Crystal; System; Method; Ge-Br distance at the transition state (a bond that the reaction forms) [Å]; Ge-H distance at the transition state (a bond that the reaction forms) [Å]; Br-H distance at the transition state (a bond that the reaction breaks) [Å]; Ge-Ge distance at the transition state (a bond that the reaction breaks) [Å]; Lower bound on the transition state's imaginary frequency [cm-1]
H-Ge(111) surface with each top Ge atom singly terminated; "etch step (*Ge)2GeBr2 + HBr(g) → (*Ge)GeBr3 + *GeH (HBr breaking the Ge-Ge back bond; once the site has reacted with 1 HBr), 1.25 nm² cell"; r²SCAN+rVV10; 3.08; 1.88; 2.01; 3.04; 764